BaInGeH (P3m1) (on the lattice of SrInGeH) was studied in r²SCAN, where its wavenumber of the lowest-lying optical phonon at the Brillouin zone centre (negative if imaginary) equals 102.9 cm^-1.

Within r²SCAN, rhombohedral Zn$_3$MgSTe$_3$ (R3m) (fixed CdZn$_3$STe$_3$ cell) is found to have a wavenumber of the lowest-lying optical phonon at the Brillouin zone centre (negative if imaginary) of 61.14 cm^-1, a mean electronic dielectric constant ε$_∞$ of 6.632 and a polarization-averaged long-wavelength refractive index of 2.575.

defect chalcopyrite Ga$_2$MnSe$_4$ was studied in r²SCAN, where its wavenumber of the lowest-lying optical phonon at the Brillouin zone centre (negative if imaginary) equals 75.48 cm^-1.

Within GGA-PBEsol, tetragonal GaCo$_2$LiO$_4$ (I-42m) is found to have a wavenumber of the lowest-lying optical phonon at the Brillouin zone centre (negative if imaginary) of 118.6 cm^-1.